- gas-phase electron–FeF2(CO)3 collision process yielding the FeF(CO)3⁺ fragment ion, a neutral F atom and 2 free electrons: B2GP-PLYP-D3(BJ)//ωB97X-D3(BJ) (remark: not checked against measurements) thermochemical threshold at 0 K 11.51 eV
- W substituting for Al at the Σ3 (111)[1-10] symmetric tilt grain boundary in IrAl with the CsCl structure, one solute atom per 0.62 nm²: r²SCAN (remark: not checked against measurements; the fracture surfaces are metastable) change in ideal work of separation per segregant atom, Rice-Wang thermodynamic model, segregant at its most favourable site on either fracture surface (negative if embrittling) 0.25 eV, W_sep(segregated) − W_sep(clean), solute at the lowest-energy site on either fracture surface 0.06 J/m2, segregation energy at the free surface for the solute in its preferred site on either fracture surface, zero at a substitutional site in bulk IrAl (negative = segregates) -2.73 eV
- 2-atom Au cluster adsorbed on Si(111) whose top Si atoms each carry one CH3, lowest heaped or upright form: r²SCAN+rVV10 (remark: may include a change of the surface itself) minimum intra-cluster Au-Au bond length 2.47 angstrom, min. distance to a surface hydrogen atom 1.98 angstrom, Σq_Bader over the cluster atoms -0.12 e, total Hirshfeld spin moment of the cluster 0.0 μB, metal–support adhesion energy of the whole cluster, with the free cluster held in its adsorbed shape (positive if bound) 0.84 eV
- amorphous InGaZnO4, O atom (neighbours Ga at 1.87 Å (which has 4 O), Zn at 1.90 Å (3 O), Zn at 1.99 Å (4 O), In at 2.36 Å (5 O); 2.94 Å from the defect) at an O vacancy (charge +2; the missing O was bonded to 1 Ga and 2 Zn; nearest metals Zn at 2.6 Å, Zn at 2.8 Å, Zn at 2.9 Å, Ga at 2.9 Å and Ga at 3.5 Å): LAK with a full core hole on r²SCAN geometries (remark: such values missed their lab check; a learned potential made the glass) change in oxygen K-edge X-ray absorption onset energy from that of the same atom without the defect 0.08 eV, defect-induced shift of the same atom's O K-edge absorption centroid -0.01 eV
- amorphous oxide of In and Ga in the atomic ratio 3:1, O atom (bonded to 4 In at 2.12 to 2.28 Å), defect-free, quenched sample 3: r²SCAN (remark: such values missed their lab check; a learned potential made the glass) ¹⁷O quadrupole coupling constant (C_Q) -1.97 MHz, EFG asymmetry parameter η 0.81
- N on O's site in amorphous In-Ga-Zn oxide (In:Ga:Zn = 2:1:2), at an O site originally bonded to Ga at 1.90 Å, In at 2.04 Å, In at 2.11 Å: r²SCAN (remark: a learned potential made the glass; not checked against measurements, and a related check on crystals missed; the RPA puts such levels lower in energy; one site in one model) (+/−) thermodynamic transition level below the conduction band edge 0.75 eV
- Si-Si bond cleavage in Si(SiH3)3-SiH3 (a cluster model of silicon) by OH⁻ in aqueous solution, 3 further explicit waters, etchant at 1 mol/L, direct path with no adduct: ωB97M-V/C-PCM//B3LYP-D4 (remark: this method missed its lab check) Gibbs energy of activation at 25 °C taken as the largest increase from the reactants or any preceding minimum 64.6 kJ mol⁻¹, common logarithm of the transition-state theory (TST) rate per bond per second in 1 molar etchant at 25 °C 1.5
- β-Ga2O3 (C2/m) with Hf on 8.33% of the Ga sites (3.2×10²¹ cm⁻³), periodic array of neutral dopants, site beside 6 O, at the undoped r2SCAN lattice: r²SCAN (remark: the same calculation in HSE06 missed its lab check) Δm*_opt/m*_opt due to SOC (rigid-band undoped host, same electron count) 0.0 %
- bare wurtzite ZnO(10-10), ordered monolayer of the phosphonic acid C8H19O3P (R-PO(OH)2 → RPO3H* + H*, R = octyl, H* on a surface anion), 2.98 molecules per nm², 1 per cell: BEEF-vdW on rev-vdW-DF2 geometries (remark: not checked against measurements) energy of reaction per attached molecule starting from the unfunctionalised substrate and the gas (negative if downhill) -3.44 eV
- first intermediate (IM1) of the aqueous Si(GeH3)2(OH)-GeH3 + HF reaction (Si–Ge cleavage, SiGe cluster model), 3 further explicit waters, etchant at 1 mol/L, associative path; at this point: adduct: ωB97M-V/SMD//B3LYP-D4 Wiberg bond index (WBI) for the Si-Ge bond to the departing group 0.76, IAO charge on the central Si atom 0.86 e, charge of the departing Ge atom in the intrinsic atomic orbital basis 0.01 e, Wiberg bond index of the newly formed Si–F bond 0.35
- zinc-blende GaP in F-43m, Si-for-Ga substitution (Si_Ga), charge +1, no free-carrier scattering, 1e20 defects/cm³: PBEsol (partly with r²SCAN force constants) + T-matrix and Boltzmann transport (remark: the same calculation in r2SCAN missed its lab check on dopants that give free carriers) LTC at 300 K with the defect modelled solely by its mass difference ΔM 72.4 W/mK
- amorphous Si3N4, surface groups: 4.3 NH2/nm² + 4.3 NH/nm², reaction NH2* + OctPO3H2 → C8H18O3P* + NH3 (OctPO3H2 = octylphosphonic acid), 2.33 nm² cell, gas at 10 Pa: transition-state theory on rev-vdW-DF2//r²SCAN+rVV10 (remark: this method missed its lab check on sticking probabilities; its edge-sharing tetrahedra may be unusually reactive; one patch of a glass that a learned potential made; other bonds change too; the slab has a lower form; with estimated vibrations) log10 of the rate constant of the reverse reaction in s⁻¹ at 250 °C 5.0
- the first transition state in the aqueous cleavage of the Si-N bond of Si(CH3)2(NH2)-NHSiH3 (a cluster model of SiCN) by HF with H3O⁺, 3 further explicit waters, etchant at 1 mol/L, its parts already together, associative path; at this point: Si-F forms and H transfer: ωB97M-V/SMD//B3LYP-D4 Wiberg bond index (WBI) for the Si-N bond to the departing group 0.79, IAO charge on the central Si atom 1.59 e, charge of the departing N atom in the intrinsic atomic orbital basis -1.15 e, Wiberg bond index (WBI) for the incipient Si–F bond 0.14
- AlN in the NaCl (B1) structure containing 25% magnesium and 8.33% molybdenum on the metal sites, stress-free, one quasi-random Al32Mg12Mo4N48 cell: PBEsol (remark: the same calculation in HSE06 missed its lab check) calculated VBM–CBM gap (counting any defect levels) 0.7 eV
- unsupported 6-cation-layer HfO2 (010) slab cleaved from the monoclinic P21/c phase, with 1 H2O taken up on each face per 26 Å² cell: r²SCAN+rVV10 (remark: the same calculation in HSE06 missed its lab check; sensitive to the arrangement of H; the k-mesh can miss a band edge) bulk-referenced ionization potential on the side with the higher vacuum level 7.12 eV, bulk-referenced ionization potential on the side with the lower vacuum level 6.82 eV
- Mg-doped m-ZrO2 (P21/c), 3.12 cat% Mg, with 1.56% compensating O vacancies, clamped to the polar phase's (001) plane at -3% biaxial strain, in its own lowest orientation, one quasi-random Zr31MgO63 cell: HSE06 on r²SCAN+rVV10 geometries (remark: not checked against measurements) ΔE relative to the polar Pca2_1 film -46.1 meV per formula unit
- the gas-phase reaction RuCpEt(CO)2 + HF → RuEtF(CO)2 + CpH: transition-state theory on ωB97M-V//PBE0-D3(BJ) (remark: not checked against measurements; the saddle lies below the separated products; the barrier from the reactants' complex may be much higher) log10 of the effective first-order rate constant in s⁻¹ for 100 Pa of coreactant at 200 °C -9.6, log10 of the effective first-order rate constant in s⁻¹ for 100 Pa of coreactant at 300 °C -7.5, log10 of the effective first-order rate constant in s⁻¹ for 100 Pa of coreactant at 400 °C -6.0
- gas-phase dissociative electron attachment e⁻ + ZnMe(SMe) → Zn(SMe)⁻ + CH3: PBE0-D3(BJ)//ωB97X-D3(BJ) (remark: not checked against measurements) thermochemical threshold at 0 K 1.41 eV
- TiAl3-type Pd3Ta, (110) top surface, current in that plane and perpendicular to [1-11], single crystal with fully diffuse surfaces: r²SCAN + a Boltzmann size-effect model (remark: not checked against measurements; its bulk resistivity comes from a calculation that missed its lab check) ρ_film (5 nm, 295 K) 27.5 micro-ohm cm, ρ_film (10 nm, 295 K) 19.1 micro-ohm cm, ρ_film (20 nm, 295 K) 14.5 micro-ohm cm
- α-cristobalite SiO2(101) with 4.9 Q³ silanols per nm², reaction O-H* + HfCl4 → O-HfCl3* + HCl, 1.63 nm² cell: r²SCAN+rVV10 d(Hf–O) of the new bond in the product 1.91 angstrom
- an adlayer of N(CH3)2 on Si-terminated HfSi(210) (axes b < c < a), 1.07 nm² cell: rev-vdW-DF2 (remark: not checked against measurements) mean formation energy per adsorbate at 0.9 per nm², referenced to CH4(g), NH3(g) and H2(g) 0.99 eV, mean formation energy per adsorbate at 1.9 per nm², referenced to CH4(g), NH3(g) and H2(g) 0.96 eV, mean formation energy per adsorbate at 2.8 per nm², referenced to CH4(g), NH3(g) and H2(g) 0.98 eV, mean formation energy per adsorbate at 3.7 per nm², referenced to CH4(g), NH3(g) and H2(g) 0.98 eV, mean formation energy per adsorbate at 4.7 per nm², referenced to CH4(g), NH3(g) and H2(g) 1.08 eV, mean formation energy per adsorbate at 5.6 per nm², referenced to CH4(g), NH3(g) and H2(g) 1.41 eV
- ionizing collision of an electron with a free ZrCl2Br2 molecule producing ZrClBr2 + Cl⁺ + 2e: B2GP-PLYP-D3(BJ)//ωB97X-D3(BJ) (remark: not checked against measurements) thermochemical threshold at 0 K 17.83 eV
- gas-phase dissociative ionization e⁻ + IrCp(chd) → IrCp⁺ + chd + 2 e⁻, chd: 1,3-cyclohexadiene: ωB97M-V//ωB97X-D3(BJ) (remark: not checked against measurements) thermochemical threshold at 0 K 11.15 eV
- gaseous Ru(C2H4)(CO)4, name: tetracarbonyl(ethylene)ruthenium: ωB97M-V without VV10//ωB97X-D3(BJ) (remark: not checked against measurements) average static electronic dipole polarizability 18.0 Å³
- gas-phase TaO2Cl fragmenting into TaO2 and atomic chlorine: CCSD(T)//ωB97X-D3(BJ) (remark: not checked against measurements) 0 K bond dissociation energy 4.54 eV
- tetrahydrofuran adsorbed on hydroxylated α-Al2O3(0001), with 15.3 bridging OH per nm², coverage 0.73 per nm², intact: r²SCAN+rVV10 surface deformation energy 0.05 eV, E(adsorbate in adsorbed geometry) − E(relaxed free adsorbate) 0.02 eV, interaction energy of the deformed adsorbate and surface -0.75 eV, Ec^nl contribution to E_ads -0.29 eV
- Sc-substituted GaN in the layered hexagonal phase, kept flat, with Sc at 41.7% cation-site occupancy, stress-free, one quasi-random Ga28Sc20N48 cell: LDA (remark: not checked against measurements) energy above the wurtzite phase 114.3 meV per formula unit
- ScAl2 in Fd-3m, site-exchange disorder, long-range order parameter 0.76, where 1 is ordered and 0 random, atoms at rest, averaged over directions: PBEsol + Kubo-Greenwood (remark: not checked against measurements) residual electrical resistivity 124 micro-ohm cm
- 3C-SiC in F-43m, O-for-C substitution (O_C), charge +1, 1 unpaired electron, no free-carrier scattering, 1e20 defects/cm³: r²SCAN + T-matrix and Boltzmann transport (remark: this method missed its lab check on dopants that give free carriers; the defect's scattering is probably a little low; leaves out scattering by the defect's spin or reorientation) LTC at 300 K with a 20 nm boundary MFP 33.4 W/mK, LTC at 300 K with a 100 nm boundary MFP 82.6 W/mK, LTC at 300 K with a 1000 nm boundary MFP 146 W/mK
- Mo in Im-3m, step edge parallel to [010] between (100) terraces, unreconstructed, one layer high, from the vicinal (501) surface with terraces 7.8 Å wide: RPBE on rescaled PBEsol geometries (remark: the same calculation in r2SCAN+rVV10 missed its lab check; not converged with the slab's thickness or the k-mesh) ledge formation energy per edge repeat unit 12 meV, ledge energy per unit length 3.7 meV/Å
- process e⁻ + InH(NH2) → InH⁻ + NH2 (DEA, gas phase): r²SCAN-D4//ωB97X-D3(BJ) (remark: not checked against measurements) thermochemical threshold at 0 K 1.24 eV
- Al(CH3CH(CH2)CH3)2(acac)* → Al(CH3CH(CH2)CH3)(acac)* + CH3CH(CH2)CH3* on the Al/Co-terminated CoAl(110) surface, acac: acetylacetonate: harmonic transition-state theory on RPBE//rev-vdW-DF2 (remark: the program warned about an electronic state; an earlier saddle may be higher; the reactant is unbound in this method, so this means little) decadic logarithm of the forward rate coefficient in s⁻¹ at 200 °C 1.4, decadic logarithm of the forward rate coefficient in s⁻¹ at 300 °C 3.4, decadic logarithm of the forward rate coefficient in s⁻¹ at 400 °C 4.8